Calculated properties

Crystal; Space group; System; Theory; Remark; Result
tetragonal magnesium yttrium nickel silicide MgY₂Ni₄Si₃; P4̄m2; (110) plane strained biaxially by +1%; SevenNet-l3i5 (machine-learned potential); -; "total energy per atom referenced to zero strain 1.653 meV/atom; mean in-plane stress σ∥ (positive = tensile) 1.711 GPa"
rhombohedral gallium aluminum antimonide Ga₂Al₅Sb₇; R3m; (0001) plane strained biaxially by +2%; DFT (PBEsol); -; "total energy per atom referenced to zero strain 7.974 meV/atom; mean in-plane stress σ∥ (positive = tensile) 2.155 GPa"
cubic ScHfIrCo intermetallic; F4̄3m; (110) plane strained biaxially by -1%; MACE-MPA-0 (machine-learned potential); -; "total energy per atom referenced to zero strain 2.585 meV/atom; mean in-plane stress σ∥ (positive = tensile) -2.566 GPa"
orthorhombic indium telluride In₂Te₃; Cmc2₁; (001) plane strained biaxially by -0.5%; r2SCAN+D3(BJ); -; "total energy per atom referenced to zero strain 0.337 meV/atom; mean in-plane stress σ∥ (positive = tensile) -0.295 GPa"
orthorhombic NdNiAl₂ intermetallic; Cmcm; +2% uniaxial strain parallel to [001]; DFT (PBEsol); doubtful: the cells may be in different spin or electronic states, so their differences needn't come from the stated change; total energy per atom referenced to zero strain -6.480 meV/atom
monoclinic CoNi₅ intermetallic; C2/m; (001) plane strained biaxially by +2%; PET-OMat-S (machine-learned potential); -; "total energy per atom referenced to zero strain 10.54 meV/atom; mean in-plane stress σ∥ (positive = tensile) 7.506 GPa"
cubic F₆KSb; Fm3̄m; +1.5% uniaxial strain parallel to [001]; PET-MAD-S 1.6+D3(BJ) (machine-learned potential); -; "total energy per atom referenced to zero strain 0.811 meV/atom; uniaxial stress σ (positive in tension) 0.724 GPa"
orthorhombic PtNi₂Cu₃ intermetallic; Amm2; sheared by +3.38% between the [001] and [100] axes; PET-OMat-S (machine-learned potential); -; "total energy per atom referenced to zero strain 1.596 meV/atom; shear stress τ 1.231 GPa"
Li3N; P6/mmm; -2.4% biaxial strain in the (0001) plane; PET-OMat-S (machine-learned potential); -; "total energy per atom referenced to zero strain 6.873 meV/atom; mean in-plane stress σ∥ (positive = tensile) -4.366 GPa"
MnFe11Ir4; Pm-3m; -1.6% biaxial strain in the (001) plane; PET-OMat-S (machine-learned potential); -; "total energy per atom referenced to zero strain 4.656 meV/atom; mean in-plane stress σ∥ (positive = tensile) -3.633 GPa"
Hf2TlC; P63/mmc; -1.5% uniaxial strain along [0001]; PET-OMAD-S (machine-learned potential); -; "total energy per atom referenced to zero strain 2.788 meV/atom; uniaxial stress σ (positive in tension) -3.392 GPa"
orthorhombic NbPt intermetallic; Pmma; sheared by +1.5% between the [001] and [100] axes; SevenNet-0 (machine-learned potential); -; "total energy per atom referenced to zero strain 0.457 meV/atom; shear stress τ 0.578 GPa"
tetragonal hafnium germanide Hf₂Ge; I4/mcm; -1.5% uniaxial strain parallel to [110]; HSE06 hybrid DFT; -; "total energy per atom referenced to zero strain 2.993 meV/atom; uniaxial stress σ (positive in tension) -3.147 GPa"
rhombohedral CGe₅Si₈; R3m; (0001) plane strained biaxially by -1%; MACE-MPA-0 (machine-learned potential); -; "total energy per atom referenced to zero strain 2.245 meV/atom; mean in-plane stress σ∥ (positive = tensile) -1.809 GPa"
PbS; Amm2; +1.5% biaxial strain in the (001) plane, other dimensions held; DFT (PBEsol); -; "total energy per atom referenced to zero strain 1.473 meV/atom; mean in-plane stress σ∥ (positive = tensile) 0.594 GPa"
rhombohedral Hg₂Mg₂SSe₃; R3m; +1.5% uniaxial strain parallel to [11̄00]; r2SCAN meta-GGA; -; "total energy per atom referenced to zero strain 0.825 meV/atom; uniaxial stress σ (positive in tension) 0.678 GPa"
monoclinic Ag₂SeTe₂; C2/m; (001) plane strained biaxially by -1.5%; r2SCAN meta-GGA; doubtful; total energy per atom referenced to zero strain 1.780 meV/atom
tetragonal tungsten oxide WO₃; P4̄2₁m; sheared by +3% between the [110] and [001] axes; DFT (PBEsol); -; "total energy per atom referenced to zero strain 2.424 meV/atom; shear stress τ 1.843 GPa"
orthorhombic Ba₂Se₃Sr₂Te; Pmmm; +2% (001) biaxial strain, out-of-plane dimension fixed; SevenNet-0 (machine-learned potential); -; "total energy per atom referenced to zero strain 7.553 meV/atom; mean in-plane stress σ∥ (positive = tensile) 1.595 GPa"
W2Co3Ni3; R32; +1.5% biaxial strain in the (0001) plane; MACE-MPA-0 (machine-learned potential); -; "total energy per atom referenced to zero strain 6.269 meV/atom; mean in-plane stress σ∥ (positive = tensile) 5.574 GPa"
rock-salt YN; Fm-3m; -1% biaxial strain in the (111) plane; MACE-MPA-0+D3(BJ) (machine-learned potential); -; "total energy per atom referenced to zero strain 3.488 meV/atom; mean in-plane stress σ∥ (positive = tensile) -3.928 GPa"
orthorhombic GeMgO₃; Pbca; (001) plane strained biaxially by -1.5%; PET-OMAD-S (machine-learned potential); -; "total energy per atom referenced to zero strain 3.294 meV/atom; mean in-plane stress σ∥ (positive = tensile) -3.140 GPa"
monoclinic lanthanum tin lead oxide La₄SnPbO₁₀; P2/m; +1.5% uniaxial strain parallel to [010]; PET-OMat-S (machine-learned potential); -; "total energy per atom referenced to zero strain 1.961 meV/atom; uniaxial stress σ (positive in tension) 2.980 GPa"
tetragonal CCu₃S₄; I4̄2m; -1% uniaxial strain parallel to [001]; r2SCAN+D3(BJ)-ATM; -; "total energy per atom referenced to zero strain 0.336 meV/atom; uniaxial stress σ (positive in tension) -0.755 GPa"
Ta3W; Immm; +1.8% shear strain between [100] and [010]; PET-MAD-S 1.6 (machine-learned potential); -; "total energy per atom referenced to zero strain 0.934 meV/atom; shear stress τ 0.999 GPa"
La12PdAuIn4; P-62m; -1.5% biaxial strain in the (0001) plane; DFT (PBEsol); doubtful; total energy per atom referenced to zero strain 2.123 meV/atom
rhombohedral Mg₃Y₄Sn intermetallic; R3̄m; -0.8% uniaxial strain parallel to [112̄0]; PET-OMAD-S (machine-learned potential); -; "total energy per atom referenced to zero strain 0.246 meV/atom; uniaxial stress σ (positive in tension) -0.382 GPa"
trigonal Cd₃Mg₃S₂Se₄; P3m1; -2% uniaxial strain parallel to [112̄0]; PET-OMAD-S (machine-learned potential); -; "total energy per atom referenced to zero strain 1.346 meV/atom; uniaxial stress σ (positive in tension) -0.839 GPa"
hexagonal tin carbide SnC; P6₃mc; +1.6% strain along the [112̄0] axis, no transverse cell relaxation; SevenNet-0 (machine-learned potential); -; "total energy per atom referenced to zero strain 3.421 meV/atom; uniaxial stress σ (positive in tension) 4.128 GPa"
anatase O₂Ti; -; (001) plane strained biaxially by +1%; GFN1-xTB (tight binding); -; "total energy per atom referenced to zero strain 1.349 meV/atom; mean in-plane stress σ∥ (positive = tensile) 2.103 GPa"
L12 Pd₃Sn; Pm3̄m; (001) plane strained biaxially by -1%; r2SCAN meta-GGA; -; "total energy per atom referenced to zero strain 2.346 meV/atom; mean in-plane stress σ∥ (positive = tensile) -2.238 GPa"
orthorhombic CdCu₂Se₂SiTe₂; Fmm2; -2.25% (100) biaxial strain, out-of-plane dimension fixed; PET-OMAD-S (machine-learned potential); -; "total energy per atom referenced to zero strain 11.05 meV/atom; mean in-plane stress σ∥ (positive = tensile) -3.367 GPa"